Computed values

| compound | case | functional | remark | mean reaction energy (from zero up to this coverage) [eV] | mean reaction energy (from 4.7 per nm² up to this coverage) [eV] |
|---|---|---|---|---|---|
| I-covered Ge(100) at 6.3 I atoms/nm², starting from the clean p(2×2) buckled-dimer surface | reaction 1/2 I2(g) → I(surface), 1.28 nm² cell | RPBE//r²SCAN+rVV10 | r2SCAN+rVV10 missed its lab check on metals | -0.96 | -0.63 |